r2SCAN gives CaSn2F6 in C2/c an E_f of -3.0 eV atom⁻¹. r2SCAN gives rhombohedral Y8CP3S3 in #166 a Bader partial charge averaged over Y sites of 1.69 e, a Bader partial charge averaged over C sites of -2.34 e, a Bader partial charge averaged over P sites of -2.06 e and a Bader partial charge averaged over S sites of -1.64 e. r2SCAN gives SrLaCuSi3 in Fmmm an atomic volume of 22 Å³/atom. r2SCAN gives Ni6InAs in P4/mmm (remark: metallic, and in good metals electrons carry most of the heat) a ratio of bulk modulus to shear modulus of 2.57, a longitudinal sound velocity of 5.52 km s⁻¹, a transverse sound velocity of 2.80 km s⁻¹, an average acoustic velocity of 3.13 km s⁻¹, a characteristic Debye temperature Θ of 409 K and a κ_min of 1.2 W/(m K). r2SCAN gives Mg6Rh2Ag in P-3m1 an optical dielectric constant (real part, 633 nm) of -4.5 and an imaginary relative permittivity (2nk) at 633 nm of 11. r2SCAN predicts that Ca4Ir8P7 in P21/m has a plasma energy of 2.29 eV, an rms Fermi velocity ⟨v_F²⟩^(1/2) of 2.81 ×10⁵ m/s, a ρ_0 × λ of 29.1 ×10⁻¹⁶ Ω m², a minimum unscreened plasma frequency of 1.33 eV, a max. plasma freq. of 3.13 eV and a ρλ product along the best axis of 17.3 ×10⁻¹⁶ Ω m². r2SCAN gives rhombohedral LaNiCuZn in #160 a magnitude of C_Q(Ni) of 23.8 MHz, a maximum nickel nuclear quadrupole resonance (NQR) frequency of 11.9 MHz, an EFG tensor eigenvalue V_zz for Cu of 7.16 ×10²¹ V/m², a Cu quadrupolar asymmetry parameter η_Q of 0.00, a magnitude of C_Q(Cu) of 38.1 MHz and a maximum copper nuclear quadrupole resonance (NQR) frequency of 19.0 MHz. r2SCAN predicts that Ta2PdPt in Cmmm has a spectral width of the indefinite-permittivity range of 0.00 eV and an average interband ε₂ between 800 and 2500 nm of 34. r2SCAN predicts that hexagonal Ca2CuAuP2 in #187 has a mean Bader basin volume V_Bader of Ca of 13.3 Å3, a mean Bader basin volume V_Bader of Cu of 17.2 Å3, a mean Bader basin volume V_Bader of Au of 24.5 Å3 and a mean Bader basin volume V_Bader of P of 24.9 Å3. r2SCAN+rVV10 predicts that monoclinic BeCN2 in #8 has a mean Bader basin volume V_Bader of Be of 1.6 Å3, a mean Bader basin volume V_Bader of C of 5.0 Å3 and a mean Bader basin volume V_Bader of N of 14.5 Å3. r2SCAN predicts that tetragonal FeRuIr2 in #123 has a 450 nm reflectance of 70 %, a 550 nm reflectance of 72 %, a 633 nm reflectance of 71 % and a 650 nm reflectance of 71 %. r2SCAN predicts that orthorhombic Hf3AgN in #63 has a plasma energy of 3.31 eV, an rms Fermi velocity ⟨v_F²⟩^(1/2) of 3.38 ×10⁵ m/s, a ρ_0 × λ of 16.5 ×10⁻¹⁶ Ω m², a minimum unscreened plasma frequency of 2.57 eV, a max. plasma freq. of 4.29 eV and a ρλ product along the best axis of 10.8 ×10⁻¹⁶ Ω m². r2SCAN+rVV10 gives Ba2CaIr in Immm a volume-specific absorption cross-section σ_abs/V of a small sphere in H₂O (400–700 nm) of 24 μm²/μm³ and a volume-specific absorption cross-section σ_abs/V of a small sphere in H₂O (700–1350 nm) of 8.4 μm²/μm³. r2SCAN predicts that Mg2AgGaAl in P21/m has a shear modulus of elasticity of 18.2 GPa, a tensile modulus of 49.8 GPa, a Poisson's ratio of 0.37, a mass density of 4.44 g/cc, a bulk modulus of 61.1 GPa and a universal anisotropy index A^U of 7.9. r2SCAN shifted to the HSE06 gap + SOC gives monoclinic FrRbAt2O6 in #6 a refractive index n_c at 589 nm of 2.25, a refractive index n along [100] at λ = 589 nm of 2.41 and a n_b(589 nm) of 2.54. r2SCAN gives V6GaSn in Pm-3 a C11 of 241 GPa, a C12 of 67.2 GPa and a C44 of 63.8 GPa. HSE06 gives monoclinic Tl2PaBr4Cl2 in #12 a calculated direct band gap of 2.80 eV. r2SCAN predicts that hexagonal Ta4AuGaC2 in #187 has a plasma energy of 3.95 eV, an rms Fermi velocity ⟨v_F²⟩^(1/2) of 4.99 ×10⁵ m/s, a ρ_0 × λ of 17.0 ×10⁻¹⁶ Ω m², a minimum unscreened plasma frequency of 1.88 eV, a max. plasma freq. of 4.64 eV and a ρλ product along the best axis of 12.3 ×10⁻¹⁶ Ω m². r2SCAN gives cubic barium digermanide in #212 a 5p-projected electron count per Ba site in the occupied bands of 6.0, a centroid of the occupied Ba 5p PDOS (E_VBM = 0) of -14.12 eV, a 4s-projected electron count per Ge site in the occupied bands of 1.5, a centroid of the occupied Ge 4s PDOS (E_VBM = 0) of -8.64 eV, a 4p-projected electron count per Ge site in the occupied bands of 3.2 and a centroid of the occupied Ge 4p PDOS (E_VBM = 0) of -2.99 eV. r2SCAN+U predicts that Ca2CuRuO6 in P21/c has a nearest-neighbour Ru–O distance of 1.93 Å, a nearest-neighbour Cu–O distance of 1.99 Å and a nearest-neighbour Ca–O distance of 2.30 Å. r2SCAN+rVV10 predicts that hexagonal BaAgSb in #187 has an E_f of -0.9 eV atom⁻¹. r2SCAN+rVV10 gives triclinic C28H40O2 in #2 a band gap pressure coefficient of -77.7 meV/GPa, a calculated slope of E_g versus the natural logarithm of volume of 0.74 eV, a calculated V(∂E_g^dir/∂V) of 0.70 eV and a bulk modulus of 9.5 GPa. r2SCAN predicts that triclinic Mo2Ni5Ir2 in #2 has a plasma energy of 3.18 eV, an rms Fermi velocity ⟨v_F²⟩^(1/2) of 2.38 ×10⁵ m/s, a ρ_0 × λ of 12.9 ×10⁻¹⁶ Ω m², a minimum unscreened plasma frequency of 2.92 eV, a max. plasma freq. of 3.42 eV and a ρλ product along the best axis of 11.5 ×10⁻¹⁶ Ω m². r2SCAN predicts that tetragonal TaRh6Sn in #123 has an E_f of -0.5 eV atom⁻¹. r2SCAN predicts that orthorhombic Y2PdPtIn4 in #38 has an E_f of -0.8 eV atom⁻¹. r2SCAN predicts that orthorhombic K5TaO4Cl2 in #38 has a calculated spin-orbit-corrected direct band-gap energy of 4.54 eV. HSE06 gives damaraite (Pb3O2(OH)Cl) a calculated band gap E_g of 3.1 eV. HSE06 gives quadruple perovskite DyCu3Fe4O12 (remark: 4f moments left out) a magnitude of the largest Fe magnetic moment within atomic spheres of 3.97 μB. r2SCAN+rVV10 gives triclinic C24H26N4O14Zn in #2 a Bader partial charge averaged over N sites of -0.20 e, a Bader partial charge averaged over H sites of 0.28 e, a Bader partial charge averaged over Zn sites of 1.44 e, a Bader partial charge averaged over C sites of 0.23 e and a Bader partial charge averaged over O sites of -0.96 e. r2SCAN predicts that orthorhombic Zr6SnSb in #38 has a shortest Zr–Zr distance of 2.97 Å, a nearest-neighbour Zr–Sb distance of 3.01 Å and a nearest-neighbour Zr–Sn distance of 3.01 Å. r2SCAN gives triclinic YCuW2O8 in #2 a nearest-neighbour W–O distance of 1.77 Å, a nearest-neighbour Cu–O distance of 1.83 Å and a nearest-neighbour Y–O distance of 2.27 Å. r2SCAN+U+rVV10 predicts that orthorhombic CrV16O41 in #25 has an E_f of -2.2 eV atom⁻¹.